Calculated properties

MgIn2Te4 (space group P-42m); r²SCAN+rVV10 and r²SCAN (remark: signs depend on the cell's orientation); piezoelectric strain tensor component d14 7.5 pC/N; piezoelectric strain tensor component d36 8.2 pC/N
Te2O5 (space group P21); r²SCAN (remark: signs depend on the cell's orientation); piezoelectric strain tensor component d34 31.2 pC/N; piezoelectric strain tensor component d36 2.9 pC/N